Simulation summary

crystal & system & functional & remark & ΔE_pot at 1.2 fs [eV] & ΔE_pot at 7.1 fs [eV] & ΔE_pot at 13.1 fs [eV] & ΔE_pot at 19.6 fs [eV] & ΔE_pot at 24.6 fs [eV] & ΔE_pot at 32.8 fs [eV] \\
\hline
Mo(110) with 0.5 ML O in threefold hollows, (2×1) & one impact of a neutral 25 eV Ar atom, incidence 0° from the normal, target 0.1 Å from the outermost atom, O, straight path 0.10 Å from O elevated 1.1 Å above the top and 1.65 Å from Mo at the top, T_slab = 0 K, depth counted down from the host's highest atom, negative above & r²SCAN molecular dynamics & one trajectory, not a mean & -0.01 & 0.12 & 1.69 & 8.13 & 11.50 & 7.61 \\